First-principles data

Task: estimate the DD-r2SCAN result for B substituting for C neighboring vanadium substituting for Si in 4H-SiC in #186 (minimum-energy configuration at every charge state) (remark: not checked against measurements).
Answer: relaxation volume ΔV_rel of the 0 charge state 6.1 Å3, slope of the defect formation energy versus biaxial strain in the (001) plane (tensile positive) for charge state 0 -242 meV/% and dE_f/dε (uniaxial stress ∥ [100], tensile ε > 0, q = 0) -96 meV/%